Calculations on Mg6IrZn intermetallic [I4/mmm] with PET-OMat-S (machine-learned potential) yield a shear modulus (Hill average) of 22.01 GPa, a Young's modulus (Hill average) of 57.15 GPa, an elastic constant C11 of 106.9 GPa, an elastic constant C12 of 11.53 GPa, an elastic constant C13 of 46.24 GPa and an elastic constant C33 of 43.51 GPa.